Calculated properties

Mn2GeRuO6 in R3
functional: r2SCAN meta-GGA
E_form: -1.69 eV atom⁻¹

CuNiF5 in C2
functional: r2SCAN+U
E_form: -1.88 eV atom⁻¹

CsTcCl6 in R-3
functional: r2SCAN+rVV10
E_form: -1.32 eV atom⁻¹

Ni(OH)3·H2O in C2
functional: r2SCAN+U+rVV10
E_form: -1.01 eV atom⁻¹

YBi3O4S2 in Cm
functional: rev-vdW-DF2
E_form: -1.62 eV atom⁻¹

Ba8Co8O23 in Cm
functional: r2SCAN+U
E_form: -1.96 eV atom⁻¹

MnO(SO4) in Pnma
functional: r2SCAN+U
E_form: -1.50 eV atom⁻¹

Ti3Pt3Al2 in P63/mcm
functional: GGA-PBE
E_form: -0.88 eV atom⁻¹

La2Cd7Bi7 in Cm
functional: r2SCAN meta-GGA
E_form: -0.29 eV atom⁻¹

Ni2VO4 in P2/m
functional: r2SCAN+rVV10
E_form: -1.70 eV atom⁻¹

La2SeS2 in Pnma
functional: GGA-PBE
E_form: -2.16 eV atom⁻¹

Ba2CoMnO6 in C2/m
functional: r2SCAN+U
E_form: -2.21 eV atom⁻¹